First-principles data

Formula & Space group & Method & Shortest Ir–neighbor distance in the first coordination shell [Å] & Distance from iridium to the furthest atom in its first coordination sphere [Å] \\
\hline
IrRhPt10 & C2/m & r2SCAN & 2.750 & 2.771 \\